Simulation summary

1. ordered Mo0.75W0.25S2 (Imm2, no. 44), ε_[001] = +1.5%, uniaxial: PBE+D3(BJ) mean atomic volume 17.5 Å³ per atom
2. LiCuInS3 (Imm2), at 1.5 GPa: DFT-PBE mean atomic volume 18.7 Å³ per atom